Simulation summary

compound; space group; theory; calculated VBM–CBM gap [eV]
Li₂CeF₆; No. 162; HSE06; 5.13